First-principles data

| Crystal | Space group | System | Method | Near-Fermi-level density of states (DOS, window half-width ≈ 0.2 eV) [states/eV per atom] | Mean Fermi speed [10⁵ m/s] |
|---|---|---|---|---|---|
| Sc2YSe | R3m | - | r2SCAN | 0.997 | 1.761 |
| GaSb | P2/m | on the lattice of GaBi | PBEsol | 0.493 | 9.589 |